Computed values

compound & symmetry & system & theory & result \\
\hline
ZrSi2C3 & Imm2 & -1.5% uniaxial strain along [010] & r2SCAN & lowest zone-center optical phonon frequency (negative if imaginary) 174.0 cm^-1 \\
Ag$_{2}$CaGeS$_{4}$ & I222 & -0.75% uniaxial strain along [100] & HSE06 & calculated energy band gap 1.34 eV \\
ordered Hf$_{0.5}$Ti$_{0.5}$Ge$_{0.5}$Si$_{1.5}$ & C2 & - & HSE06 & D(E) averaged from about 0.4 eV below to about 0.4 eV above E$_{F}$ 0.271 states/eV per atom \\
ordered AgAlTe$_{0.5}$S$_{1.5}$ & C2 & - & r2SCAN & atomic volume 23.3 A^3/atom \\